Task: estimate the DFT-r2SCAN result for TaHf7N4 in P3m1 (+0.8% biaxial strain in the (0001) plane).
Answer: atomic volume 15.3 Å³/atom

Task: estimate the DFT-PBEsol result for D03 triiron aluminide (-2% (111) biaxial strain).
Answer: net magnetic moment μ 1.38 μB/atom
Measurements on unstrained Fe3Al (Fm-3m) find a saturation moment per atom of 1.3 μB.

Task: estimate the PET-OMat-S (machine-learned potential) result for PtCoCu₆ in No. 123 (+0.8% (001) biaxial strain).
Answer: atomic volume 12.3 Å³/atom

Task: estimate the DFT-r2SCAN result for CrP₂ (chromium diphosphide) in No. 187.
Answer: formation energy per atom -0.29 eV per atom

Task: estimate the DFT-HSE06 result for MgAgInSe₂S in No. 1 (P1-ordered, unlike-pair fraction 50%).
Answer: atomic volume 26.4 Å³/atom

Q: What does DFT-HSE06 give for BaTa₂As₂O₁₁ in No. 166 (strained +3% in shear between [11̄00] and [112̄0])?
A: The calculated min. direct gap is 4.280 eV.

Task: estimate the DFT-r2SCAN result for Pb₂HfTiO₆ in No. 225.
Answer: atomic volume 13.1 Å³/atom

Q: What does MACE-MPA-0 (machine-learned potential) give for Ni₄AgPdSn₈ in No. 12 (-3% (001) biaxial strain)?
A: The E(ε) − E(0) is 13.55 meV/atom and the average in-plane stress (σxx + σyy)/2 (tensile > 0) is -3.530 GPa.

Q: What does DFT-r2SCAN give for Ni₂Cu₄SnBi₇ in No. 6?
A: The N(E) within ~0.4 eV of EF is 0.419 states/eV per atom.

Task: estimate the r²SCAN+D3(BJ)-ATM result for C₁₄H₄S₁₂ in No. 2.
Answer: electron band mass 2.49 mₑ

Task: estimate the PET-MAD-S 1.6 (machine-learned potential) result for Ag₂ZnSiSe₂Te₂ in No. 5 ([100] axis strained uniaxially by -1%).
Answer: E(ε) − E(0) 0.360 meV/atom and σ (uniaxial, tension positive) -0.426 GPa

Q: What does DFT (LDA) give for MgSc₂Sn₂ in No. 127?
A: The N(E) within ~0.2 eV of EF is 0.467 states/eV per atom.

Q: What does DFT-PBEsol give for Nb6Cr in C2/m (+1% biaxial strain in the (010) plane)?
A: The calculated bandgap is 0.00 eV.

Q: What does DFT-r2SCAN give for Rb₄HClBr₂ in No. 10?
A: The formation energy per atom is -1.64 eV per atom.

Task: estimate the DFT-r2SCAN result for Cu₂CaGeS₂Se₂ in No. 5.
Answer: atomic volume 22.1 Å³/atom

Q: What does PBEsol+U give for Nd₂CuO₄ (neodymium copper oxide) in No. 139 (remark: doubtful: the run may have ended in a false, metastable or unconverged electronic or spin state)?
A: The N(E) within ~0.2 eV of EF is 1.199 states/eV per atom and the spin polarization near the Fermi level is 93.34 %.

Q: What does PBE0@PBE give for TeI4 in I41/amd?
A: The calculated min. direct gap is 3.099 eV.

Q: What does DFT-PBEsol give for AgCo₄ in No. 87 (cell parameters taken from RhCo₄) (remark: doubtful)?
A: The N(E) within ~0.2 eV of EF is 0.927 states/eV per atom and the spin polarization near the Fermi level is -67.21 %.

Task: estimate the optB88-vdW result for Ti₆RhPd in No. 200 (cell parameters taken from V₆RhPd).
Answer: calculated bandgap 0.00 eV

Task: estimate the DFT-r2SCAN result for NiV2S4 in C2/m (on the lattice of NiAl2S4) (remark: doubtful: the cells may be in different spin or electronic states, so their differences needn't come from the stated change).
Answer: calculated bandgap 0.00 eV

Task: estimate the SevenNet-0 (machine-learned potential) result for BaLaAlO4 in Imma.
Answer: formation energy per atom -2.84 eV per atom

Q: What does CHGNet 0.3.0 (machine-learned potential) give for B20 RuGe in No. 198?
A: The atomic volume is 14.5 Å³/atom.

Task: estimate the DFT-r2SCAN result for ZrNbW₄Cr₂N₄ in No. 107 (+2.4% strain along the [001] axis, no transverse cell relaxation) (remark: doubtful).
Answer: E(ε) − E(0) 9.786 meV/atom

Q: What does HLE17 give for C10H20MgO12 in P-1 (at 0.5 GPa) (remark: doubtful)?
A: The harmonic mean of the directional hole effective masses is 5.755 mₑ.